* Tl2CaCeSe4 (P2/m, No. 10): r2SCAN+rVV10 shifted to the HSE06 gap theoretical absorption onset relative to the band gap 0.86 eV, direct optical absorption onset E_onset at 10 μm⁻¹ 2.16 eV, absorption coefficient at 589 nm from direct transitions 7.9 per μm, theoretical maximum power conversion efficiency of a 0.5 μm thick solar cell from direct absorption 11.9 %
* CsRb2WCl8 (P-1, No. 2): r2SCAN+U+rVV10 shifted to the HSE06 gap theoretical absorption onset relative to the band gap 0.15 eV, direct optical absorption onset E_onset at 10 μm⁻¹ 2.92 eV, absorption coefficient at 589 nm from direct transitions 3.0 per μm, theoretical maximum power conversion efficiency of a 0.5 μm thick solar cell from direct absorption 26.5 %
* Mn2O(PO4)2 (Pnma, No. 62): r2SCAN+U shifted to the HSE06 gap theoretical absorption onset relative to the band gap 0.16 eV, direct optical absorption onset E_onset at 10 μm⁻¹ 3.15 eV, absorption coefficient at 589 nm from direct transitions 0.22 per μm, theoretical maximum power conversion efficiency of a 0.5 μm thick solar cell from direct absorption 16.7 %
* Sr4HfN4 (P-1, No. 2): r2SCAN shifted to the HSE06 gap theoretical absorption onset relative to the band gap 0.74 eV, direct optical absorption onset E_onset at 10 μm⁻¹ 3.01 eV, absorption coefficient at 589 nm from direct transitions 0.11 per μm, theoretical maximum power conversion efficiency of a 0.5 μm thick solar cell from direct absorption 10.5 %
* MnPtSbO6 (Pc): r2SCAN+U shifted to the HSE06 gap theoretical absorption onset relative to the band gap 0.13 eV, direct optical absorption onset E_onset at 10 μm⁻¹ 2.05 eV, absorption coefficient at 589 nm from direct transitions 13 per μm, theoretical maximum power conversion efficiency of a 0.5 μm thick solar cell from direct absorption 21.8 %
* Ba2LaWO6 (P2_1/c, No. 14): r2SCAN+U shifted to the HSE06 gap theoretical absorption onset relative to the band gap 0.64 eV, direct optical absorption onset E_onset at 10 μm⁻¹ 1.64 eV, absorption coefficient at 589 nm from direct transitions 0.12 per μm, theoretical maximum power conversion efficiency of a 0.5 μm thick solar cell from direct absorption 10.2 %
* AlCrSe3 (P2_1/m, No. 11): r2SCAN+rVV10 shifted to the HSE06 gap theoretical absorption onset relative to the band gap 0.29 eV, direct optical absorption onset E_onset at 10 μm⁻¹ 2.43 eV, absorption coefficient at 589 nm from direct transitions 1.3 per μm, theoretical maximum power conversion efficiency of a 0.5 μm thick solar cell from direct absorption 18.7 %
* BiSe2 (C2/m): r2SCAN+rVV10 shifted to the HSE06 gap theoretical absorption onset relative to the band gap 0.15 eV, direct optical absorption onset E_onset at 10 μm⁻¹ 2.13 eV, absorption coefficient at 589 nm from direct transitions 9.1 per μm, theoretical maximum power conversion efficiency of a 0.5 μm thick solar cell from direct absorption 27.8 %
* AgSbOS (P2_1, No. 4): r2SCAN shifted to the HSE06 gap theoretical absorption onset relative to the band gap 0.62 eV, direct optical absorption onset E_onset at 10 μm⁻¹ 3.20 eV, absorption coefficient at 589 nm from direct transitions 2.8 per μm, theoretical maximum power conversion efficiency of a 0.5 μm thick solar cell from direct absorption 13.2 %
* Ba5As3H (P6_3/mcm, No. 193): r2SCAN+rVV10 shifted to the HSE06 gap theoretical absorption onset relative to the band gap 0.30 eV, direct optical absorption onset E_onset at 10 μm⁻¹ 1.98 eV, absorption coefficient at 589 nm from direct transitions 14 per μm, theoretical maximum power conversion efficiency of a 0.5 μm thick solar cell from direct absorption 26.5 %
* IrSbS (Pbca): r2SCAN shifted to the HSE06 gap theoretical absorption onset relative to the band gap 0.31 eV, direct optical absorption onset E_onset at 10 μm⁻¹ 2.53 eV, absorption coefficient at 589 nm from direct transitions 0.00 per μm, theoretical maximum power conversion efficiency of a 0.5 μm thick solar cell from direct absorption 12.6 %
* Rb2KSbSe4 (I-42m, No. 121): r2SCAN+rVV10 shifted to the HSE06 gap theoretical absorption onset relative to the band gap 0.35 eV, direct optical absorption onset E_onset at 10 μm⁻¹ 3.07 eV, absorption coefficient at 589 nm from direct transitions 0.00 per μm, theoretical maximum power conversion efficiency of a 0.5 μm thick solar cell from direct absorption 6.0 %
* LiScTeSe (P3m1, No. 156): r2SCAN+rVV10 shifted to the HSE06 gap theoretical absorption onset relative to the band gap 0.55 eV, direct optical absorption onset E_onset at 10 μm⁻¹ 2.46 eV, absorption coefficient at 589 nm from direct transitions 0.00 per μm, theoretical maximum power conversion efficiency of a 0.5 μm thick solar cell from direct absorption 10.9 %
* Pr2WN4 (Fddd, No. 70): r2SCAN shifted to the HSE06 gap (remark: 4f levels left out) theoretical absorption onset relative to the band gap 0.40 eV, direct optical absorption onset E_onset at 10 μm⁻¹ 3.47 eV, absorption coefficient at 589 nm from direct transitions 0.00 per μm, theoretical maximum power conversion efficiency of a 0.5 μm thick solar cell from direct absorption 10.0 %
* SbAsSe3 (P21/m): r2SCAN+rVV10 shifted to the HSE06 gap theoretical absorption onset relative to the band gap 0.23 eV, direct optical absorption onset E_onset at 10 μm⁻¹ 1.15 eV, absorption coefficient at 589 nm from direct transitions 32 per μm, theoretical maximum power conversion efficiency of a 0.5 μm thick solar cell from direct absorption 14.9 %
* CuGa2AsSe2 (Cmc2_1, No. 36): r2SCAN shifted to the HSE06 gap theoretical absorption onset relative to the band gap 0.06 eV, direct optical absorption onset E_onset at 10 μm⁻¹ 1.81 eV, absorption coefficient at 589 nm from direct transitions 19 per μm, theoretical maximum power conversion efficiency of a 0.5 μm thick solar cell from direct absorption 26.7 %
* Ca2PoF2 (I4/mmm, No. 139): r2SCAN shifted to the HSE06 gap with spin–orbit coupling theoretical absorption onset relative to the band gap 0.53 eV, direct optical absorption onset E_onset at 10 μm⁻¹ 3.06 eV, absorption coefficient at 589 nm from direct transitions 0.00 per μm, theoretical maximum power conversion efficiency of a 0.5 μm thick solar cell from direct absorption 13.3 %
* Hg4AsI5 (Cmce, No. 64): r2SCAN+rVV10 shifted to the HSE06 gap theoretical absorption onset relative to the band gap 0.50 eV, direct optical absorption onset E_onset at 10 μm⁻¹ 2.84 eV, absorption coefficient at 589 nm from direct transitions 0.23 per μm, theoretical maximum power conversion efficiency of a 0.5 μm thick solar cell from direct absorption 13.4 %
* Rb2NaMoOF5 (Fmm2, No. 42): r2SCAN+U shifted to the HSE06 gap theoretical absorption onset relative to the band gap 2.04 eV, direct optical absorption onset E_onset at 10 μm⁻¹ 5.23 eV, absorption coefficient at 589 nm from direct transitions 0.00 per μm, theoretical maximum power conversion efficiency of a 0.5 μm thick solar cell from direct absorption 0.1 %
* In2USnSe4 (P2/m, No. 10): r2SCAN+rVV10 shifted to the HSE06 gap theoretical absorption onset relative to the band gap 0.65 eV, direct optical absorption onset E_onset at 10 μm⁻¹ 2.03 eV, absorption coefficient at 589 nm from direct transitions 16 per μm, theoretical maximum power conversion efficiency of a 0.5 μm thick solar cell from direct absorption 11.8 %
* Rb4RhO4 (I4/m): r2SCAN shifted to the HSE06 gap theoretical absorption onset relative to the band gap 0.04 eV, direct optical absorption onset E_onset at 10 μm⁻¹ 3.15 eV, absorption coefficient at 589 nm from direct transitions 0.00 per μm, theoretical maximum power conversion efficiency of a 0.5 μm thick solar cell from direct absorption 4.0 %
* benjaminite (Ag3Bi7S12): r2SCAN shifted to the HSE06 gap theoretical absorption onset relative to the band gap 0.46 eV, direct optical absorption onset E_onset at 10 μm⁻¹ 2.14 eV, absorption coefficient at 589 nm from direct transitions 8.5 per μm, theoretical maximum power conversion efficiency of a 0.5 μm thick solar cell from direct absorption 23.9 %
* Li3YNp2Se6 (C2/m, No. 12): r2SCAN shifted to the HSE06 gap theoretical absorption onset relative to the band gap 0.60 eV, direct optical absorption onset E_onset at 10 μm⁻¹ 2.13 eV, absorption coefficient at 589 nm from direct transitions 9.4 per μm, theoretical maximum power conversion efficiency of a 0.5 μm thick solar cell from direct absorption 15.8 %
* Tl2Ag2SnTe4 (Fmm2, No. 42): r2SCAN+rVV10 shifted to the HSE06 gap theoretical absorption onset relative to the band gap 0.28 eV, direct optical absorption onset E_onset at 10 μm⁻¹ 1.78 eV, absorption coefficient at 589 nm from direct transitions 32 per μm, theoretical maximum power conversion efficiency of a 0.5 μm thick solar cell from direct absorption 22.3 %